PET-OMat-S (machine-learned potential) predicts that SnSi3Ge4 (space group Cm) ((100)-plane biaxial strain: +0.75%) has a total energy per atom referenced to zero strain of 1.194 meV atom⁻¹ and a mean in-plane normal stress in the tension-positive convention of 1.081 GPa.